{"compound": "Nb2O5 with an amorphous structure", "system": "reaction Nb-O + HCl → Nb-Cl + H-O of one molecule with one Nb-O bond, bare site, one Nb–O bond (2.09 Å, Nb–O–Nb angle 127°) chosen for a low-lying TS, with 5 O around the Nb to be attacked and 2 Nb around the leaving O", "method": "r2SCAN+rVV10", "remark": "a learned potential made the glass", "Bader charge on Nb at the site of attack [e]": 2.84, "Bader charge q(O) of the leaving atom [e]": -1.09}
{"compound": "monoclinic HfO2", "system": "silver incorporated on the hafnium sublattice (Ag_{Hf}), charge 0, spin 1/2, about C1 symmetry, nucleus: Hf with 7 O at 2.04 to 2.25 Å, 3.48 Å from the atom with the most spin", "method": "r2SCAN on HSE06 geometries", "atomic spin population (Voronoi partitioning) [electrons]": -0.001}
{"compound": "gaseous ReS", "system": "name: rhenium monosulfide", "method": "binary-encounter-Bethe (BEB) theory on G0W0 levels//ωB97X-D3(BJ)", "remark": "not checked against measurements; a ground state's spin is unsure", "total electron-impact ionization cross section at 50 eV [Å²]": 11.1, "total electron-impact ionization cross section at 70 eV [Å²]": 11.0, "total electron-impact ionization cross section at 100 eV [Å²]": 10.3, "total electron-impact ionization cross section at 200 eV [Å²]": 7.75, "total electron-impact ionization cross section at 500 eV [Å²]": 4.39, "total electron-impact ionization cross section at 1000 eV [Å²]": 2.62}
{"compound": "the gas-phase dissociative ionization e⁻ + InMe2(tBu) → InMe(tBu)⁺ + CH3 + 2 e⁻", "method": "CCSD(T)//ωB97X-D3(BJ)", "remark": "not checked against measurements", "0 K thermochemical threshold energy [eV]": 8.32}